First-principles data

crystal	space group	case	method	remark	result
single In adatom at a close-packed step of Ta(110)	-	-	transition-state theory on PBEsol	the same calculation in r2SCAN+rVV10 missed its lab check on barriers	terrace diffusion hop rate per path at 25 °C 9.6e+09 s⁻¹; terrace diffusion hop rate per path at 100 °C 2.6e+10 s⁻¹
clean Rh(111)	-	I atom (bonded to Ti, and to 3 Rh of the surface; one of 3 alike) of intact adsorbed TiI4, adsorbed at an areal density of 1.01/nm²	r2SCAN on r2SCAN+rVV10 geometries	partly dissociated, with a bond stretched by over 18%; at best metastable, as a reacted form is lower	ground-state partial charge on I from Bader analysis -0.25 e; I Bader charge (core-hole state, incl. hole charge) 0.01 e; adsorbate Bader electron gain in the core-hole state (overstates charge transfer) 0.84; CLS_max − CLS_min for I 3d5/2 over like atoms (initial state) 0.25 eV
cubic yttrium oxide	Ia3̄, No. 206	F_O-Ge_Y associate, charge 0, on the Y site with 6 O at 2.28 Å, atom: F with 3 Y at 2.25 to 2.42 Å and 2 O at 2.75 to 2.78 Å, part of the defect	r²SCAN	-	ground-state q_Bader(F) -0.85 e
layered hexagonal AlN alloyed with Zn and Hf (16.7% and 16.7% of the cation sublattice, respectively), flat layers imposed	-	on a wurtzite-phase (0001) template at -3% epitaxial strain, single quasirandom Al₃₂Zn₈Hf₈N₄₈ supercell	r2SCAN+rVV10	not checked against measurements	lattice constant a 3.117 Å; c 5.031 Å